[PBEsol] Zr3Co [Cmcm]: density = 7.26 g/cc, energy above the lowest-energy combination of other phases = -7 meV atom⁻¹, DOS at E_F = 1.18 per eV per atom; vs expt.: density 7.07 g/cm³ (PuBr3 (BRe3) type)
[r²SCAN] Cr₃S₁₂Sc₂ [P321] (remark: the magnetic order is undecided): maximum magnetic moment on an individual atom = 2.84 μB, saturation magnetization = 0.29 T, energy of the lowest non-ferromagnetic order relative to the ferromagnetic state = 0.0 meV per magnetic atom
[r²SCAN] palladium sulfate [C2/c]: calculated E_g = 1.4 eV
[r²SCAN] Cu₂GeO₅ [P1]: heat of formation = -1.0 eV per atom
[r²SCAN] BaHoLi₃O₄ [P4̄2m]: density = 4.73 g/cc, energy above the lowest-energy combination of other phases = 199 meV atom⁻¹
[r²SCAN] Mn2IrH6 [R-3m]: magnetic moment per atom = 0.0 Bohr magnetons per atom
[r2SCAN+U] Ca₄O₇V₃ [Immm]: maximum magnetic moment on an individual atom = 1.64 μB, saturation magnetization = 0.00 T, energy of the lowest non-ferromagnetic order relative to the ferromagnetic state = -201 meV per magnetic atom
[r²SCAN] Cu₂O₃Si [Cmcm]: calculated direct band gap = 1.65 eV
[r2SCAN+rVV10] Ga₂SnTe [I4̄2d]: calculated E_g = 0.4 eV
[r²SCAN] H₄LaY [I4₁/amd]: volume per atom = 13 Å³ per atom
[r2SCAN+rVV10] AlC₃N₅ [Cmcm]: heat of formation = -0.1 eV per atom
[r²SCAN] AsMg₃P₂Y [P6₃mc]: volume per atom = 23 Å³ per atom
[r²SCAN] CuGa₂N₄V [I4̄2m]: density = 5.76 g/cc, energy above the lowest-energy combination of other phases = 152 meV atom⁻¹, cohesive energy E_c = 4.69 eV per atom
[r²SCAN] CoIr₃LaNi(213̄2) surface [P6̄m2]: surface formation energy = 2.1 J/m2
[PBEsol+DMFT at 600 K with a fixed double counting] Co₃PdSb₄ [P6₃/mmc], double counting: fixed, kelvin: 600: relative DMFT spectral weight of the magnetic ions at the poorer gap edge (taken as 0 for no gap or a gap set by a wide band) = 0.00 %
[r²SCAN] Cs₂Cu₂Fe₂LiSe₈Ta [P2]: maximum magnetic moment on an individual atom = 3.48 μB, saturation magnetization = 0.00 T, energy of the lowest non-ferromagnetic order relative to the ferromagnetic state = -418 meV per magnetic atom